First-principles data

In$_5$Bi$_3$S$_{12}$ (C2/m, #12) / r2SCAN / distance to the next valence band: 0.03 eV
Sn$_2$PdNiZr$_2$ (Pm, #6) / r2SCAN / distance to the next valence band: 0.01 eV
magnetoplumbite-type calcium hexaaluminate / r2SCAN / distance to the next valence band: 0.00 eV
C11H8BrN3O (P-1) / r2SCAN+rVV10 / distance to the next valence band: 0.05 eV
Zr$_2$NpNa$_3$N$_6$ (C2/m, #12) / r2SCAN / distance to the next valence band: 0.43 eV
Sr$_6$CdZrB$_6$O$_{18}$ (R$\bar{3}$, #148) / r2SCAN / distance to the next valence band: 0.00 eV
jadarite LiNaHSiB$_3$O$_8$ / r2SCAN / distance to the next valence band: 0.00 eV
SnCd$_6$O$_8$ (Fm$\bar{3}$m, #225) / r2SCAN / distance to the next valence band: 0.00 eV
MgTl$_3$Li$_3$Br$_8$ (R$\bar{3}$m, #166) / r2SCAN+rVV10 / distance to the next valence band: 0.58 eV
ZnCd$_5$O$_6$ (C2/m, #12) / r2SCAN / distance to the next valence band: 0.00 eV
scandium(III) selenide (Sc$_2$Se$_3$) (R$\bar{3}$m, #166) / r2SCAN+rVV10 / distance to the next valence band: 0.18 eV
C$_4$H$_2$ClN$_3$O$_2$ (Pna2$_1$, #33) / r2SCAN+rVV10 / distance to the next valence band: 0.00 eV
Ho2ZnS4 (Pnma) / r2SCAN / distance to the next valence band: 0.00 eV
AgRb$_3$S$_2$ (R$\bar{3}$c, #167) / r2SCAN+rVV10 / distance to the next valence band: 0.00 eV
ZnAg$_2$O$_2$ (P4$_3$2$_1$2, #96) / r2SCAN / distance to the next valence band: 0.18 eV
BiBa$_2$RbO (P4/mmm, #123) / r2SCAN+rVV10 / distance to the next valence band: 0.00 eV
Pr4N2Se3 (C2/c) / r2SCAN / distance to the next valence band: 0.07 eV
P$_2$N$_7$H$_{12}$Br (P$\bar{1}$, #2) / r2SCAN+rVV10 / distance to the next valence band: 0.05 eV
TlBiP2S7 (P21/c) / r2SCAN / distance to the next valence band: 0.13 eV
TlRbTeSe$_4$ (Cm, #8) / r2SCAN+rVV10 / distance to the next valence band: 0.38 eV
barium germanate (BaGeO$_3$) (C2/c, #15) / r2SCAN / distance to the next valence band: 0.02 eV
C6H9N3S3 (P63/m) / r2SCAN+rVV10 / distance to the next valence band: 0.00 eV
MgCa$_2$H$_6$ (P$\bar{3}$m1, #164) / r2SCAN / distance to the next valence band: 1.01 eV
InMgNaCl$_6$ (P$\bar{3}$1c, #163) / r2SCAN+rVV10 / distance to the next valence band: 0.00 eV